{"formula": "gaseous TeF", "case": "name: tellurium monofluoride", "xc": "ωB97X-D3(BJ)", "d(Te–F) [angstrom]": 1.907}